transition-state theory on r2SCAN+rVV10 predicts that the reaction Hf(NMe2)4 → Hf(NMe2)3* + NMe2* (Hf(NMe2)4 = tetrakis(dimethylamido)hafnium) at a full inhibitor layer of acetylacetone (enol) (bound by Hacac → C5H7O2* + ½ H2; 2.4 per nm²) on bare Pt(111) (1.67 nm² cell, gas at 10 Pa) (remark: not checked against measurements; from a constrained structure, not a true saddle; other bonds change too; the inhibitors move aside, over an unknown barrier; the product can fall back, so it assumes a further step that takes 1 s; with estimated vibrations) has a log₁₀ of the net reaction rate per surface site (s⁻¹) at 150 °C, side reactions ignored of -14.6, a log₁₀ of the net reaction rate per surface site (s⁻¹) at 250 °C, side reactions ignored of -15.2 and a log₁₀ of the net reaction rate per surface site (s⁻¹) at 350 °C, side reactions ignored of -15.6. RPBE//rev-vdW-DF2 predicts that ligand dissociation (Al(CH3CH(CH2)CH3)3F* → Al(CH3CH(CH2)CH3)2F* + CH3CH(CH2)CH3*) on the Al/Ir termination of IrAl(110) (remark: this method puts whole depositions too far uphill; a bond is so stretched that an adsorbate may be little more than its pieces) has a surface reaction energy ΔE, each adsorbate in its own cell of -1.10 eV. LAK + Boltzmann transport with a constant mean free path gives LuOs3B2 (space group P6/mmm) (cell and coordinates from the r²SCAN meta-GGA) (remark: the same calculation in r2SCAN missed its lab check; the mean Hall coefficient's sign depends on the scattering that is assumed) an apparent carrier density 1/(e·abs(⟨RH⟩)) at 295 K of 8.84 ×10²² cm⁻³ and a carrier Hall mobility normalised to a mean free path of 1 nm at 295 K of 0.559 cm2/V·s. HSE06 on r2SCAN geometries gives the I3 (T2) stacking fault on (0001) in InP (space group P63mc) (with a periodicity of 55 Å) a calculated bandgap of the fault-free crystal of 1.416 eV. HSE06 gives interstitial hydrogen near the interface of SiO2 with Si0.75Ge0.25(001) pseudomorphically strained to Si (0.9 Å into the Si0.75Ge0.25 from interface 2, 2 Si neighbours at charge +1, 1 Si at charge -1) (remark: one site in one model) a net magnetic moment (spin only) in charge state -1 of 0.00 Bohr magnetons, a minimum bond length at the H atom (H–Si bond), charge state -1 of 1.539 Å and an atomic charge of H in the intrinsic atomic orbital basis, charge state -1 of -0.19 e. PW6B95-D3(BJ)//ωB97X-D3(BJ) predicts that the gas-phase reaction RhH(CO)4 + HCOOH → Rh(HCOO)(CO)4 + H2 (remark: the same calculation in ωB97M-V missed its lab check on transition metals' reaction enthalpies) has an enthalpy of reaction at 298 K of 45.4 kJ mol⁻¹. ωB97M-V//r2SCAN+rVV10 predicts that the reaction O-H* + O-GaMe2* → (O)2GaMe* + CH4 (later ligand exchange; following O-H* + GaMe3 → O-GaMe2* + CH4; the grafted Ga is bonded to two O of the surface) on amorphous InGaZnO4 with an areal OH density of 6.9 groups/nm² (surface cell area 1.16 nm²) (remark: r2SCAN+rVV10 missed its lab check on barriers; one patch of a glass that a learned potential made; other bonds change too) has an activation energy barrier (Ea) of 1.33 eV, a reverse barrier height with respect to the products in their adsorbed state of 0.82 eV and a max(Ej − Ei) over all states i and later states j of the reaction path, including the desorbed state of 1.61 eV. LAK predicts that V2H (space group I41/amd) (cell and coordinates from the r²SCAN meta-GGA) has a Fermi velocity averaged over the Fermi surface of 4.14 ×10⁵ m/s. scalar-relativistic r2SCAN predicts that the Br + Ir system (two neutral atoms in free space) (most stable electronic state found) has an E(HOMO) at a distance of 1.4 Å of -5.18 eV, an E(HOMO) at a distance of 1.5 Å of -5.28 eV, an E(HOMO) at a distance of 1.6 Å of -5.44 eV, an E(HOMO) at a distance of 1.8 Å of -5.07 eV, an E(HOMO) at a distance of 2 Å of -4.95 eV and an E(HOMO) at a distance of 2.2 Å of -5.44 eV. CCSD(T)//PBE0-D3(BJ) gives the gas-phase reaction [ZnCl2]2 → 2 ZnCl2 (remark: not checked against measurements) a ΔH_diss at 298 K of 89.3 kJ mol⁻¹. r2SCAN predicts that an O atom (bonded to 3 In and 1 Zn; 2.88 Å from the defect) at an O vacancy (charge 0; the missing O was bonded to 4 In; nearest metals In at 1.8 Å, In at 2.0 Å, In at 2.8 Å, In at 2.8 Å and In at 3.7 Å) in In-Zn-O in the amorphous phase (In:Zn at. ratio 5:1) (remark: such values missed their lab check; a learned potential made the glass; the structure isn't a minimum in HSE06; it may ionize in a larger cell; includes a lasting rearrangement of the glass) has a ¹⁷O NMR quadrupolar coupling parameter C_Q of 5.18 MHz and an electric field gradient asymmetry parameter of 0.54. transition-state theory on r2SCAN+rVV10 gives MoO2Cl2 adsorbed on bare TiSi2 (C54) (001) (1.57 nm² surface unit cell) (remark: not checked against measurements; the slab has a lower form) an activation energy for molecular desorption from the Arrhenius equation at 250 °C of 5.42 eV, a log10 of the prefactor of molecular desorption in s⁻¹ at 250 °C of 19.0, a log10 of the rate coefficient for molecular desorption in s⁻¹ at 150 °C of -45.6, a log10 of the rate coefficient for molecular desorption in s⁻¹ at 250 °C of -33.2, a log10 of the rate coefficient for molecular desorption in s⁻¹ at 350 °C of -24.8 and a log10 of the rate coefficient for molecular desorption in s⁻¹ at 450 °C of -18.8.